Calculations on La2Cr3Si [P63/mmc] with MS0 (remark: doubtful: it includes the strain energy of another functional's geometry) yield a ΔHf of 0.4 eV per atom.
With PET-MAD-S 1.6 (machine-learned potential), we obtain for Pb4S3Te [Amm2] a ΔHf of -0.6 eV per atom.
Calculations on Ag2Cl6Te [R3] (R3-ordered, unlike-pair fraction 33%) with LDA (remark: doubtful: it includes the strain energy of another functional's geometry) yield a ΔHf of -0.6 eV per atom.
Calculations on Fe3AlB4 [Pmmm] with GGA-PBEsol yield a ΔHf of -0.3 eV per atom.
Calculations on MnSe4TeZn4 [I-4] with r²SCAN+rVV10 yield a ΔHf of -0.8 eV per atom.
Calculations on Cr3Re4 intermetallic [I4/mmm] with optPBE-vdW (remark: doubtful: it includes the strain energy of another functional's geometry) yield a ΔHf of 0.1 eV per atom.
With PET-OMAD-S (machine-learned potential), we obtain for PtCuSn6 intermetallic [R-3] a ΔHf of -0.1 eV per atom.
Calculations on the manganese silver tin sulfide Mn2AgSnS4 [I-42m] with vdW-DF-C09 (remark: doubtful: it includes the strain energy of another functional's geometry) yield a ΔHf of -0.5 eV per atom.
Calculations on Zr2Co2Ag [P4/mbm] with PET-OMat-S (machine-learned potential) yield a ΔHf of -0.3 eV per atom.
With r²SCAN, we obtain for Co2Ge [P-62m] a ΔHf of 0.0 eV per atom.
Calculations on the scandium indium sulfide ScInS2 [P-3m1] with RPA@r²SCAN yield a ΔHf of -1.6 eV per atom.
Calculations on Cd3MgSeTe3 [P3m1] with LDA yield a ΔHf of -0.5 eV per atom.
With GGA-PBEsol, we obtain for UCoSb [F-43m] a ΔHf of -0.2 eV per atom.
Calculations on the chromium tantalum molybdenum carbide Cr2TaMoC4 [Pmm2] with LDA (remark: doubtful: it includes the strain energy of another functional's geometry) yield a ΔHf of -0.1 eV per atom.
With r²SCAN+D3(BJ), we obtain for the hafnium zirconium nitride HfZr5N6 [P-62m] a ΔHf of -1.7 eV per atom.
Calculations on BaAu3Ni2 [P6/mmm] with HSE yield a ΔHf of -0.2 eV per atom.
With r²SCAN, we obtain for Cd5HgS5Se [Cm] a ΔHf of -0.7 eV per atom.
With GGA-PBEsol, we obtain for the lanthanum platinum aluminum oxide LaPtAlO6 [P312] a ΔHf of -2.0 eV per atom.
Calculations on the scandium iridium titanium silicide ScIrTiSi2 [C2/m] with GGA-PBEsol yield a ΔHf of -0.9 eV per atom.
Calculations on InCu2Sb [P21/m] with LDA (remark: doubtful: it includes the strain energy of another functional's geometry) yield a ΔHf of 0.1 eV per atom.
Calculations on Nb2SnO6 [C2/c] with GGA-PBEsol yield a ΔHf of -2.5 eV per atom.
Calculations on Fe3Au5CoNi intermetallic [Pm] with GGA-PBEsol yield a ΔHf of 0.2 eV per atom.
With PET-OMat-S (machine-learned potential), we obtain for Ta8Sn intermetallic [I4/mmm] a ΔHf of 0.0 eV per atom.
With WC, we obtain for Cd3PbS2Te2 [R3m] a ΔHf of -0.4 eV per atom.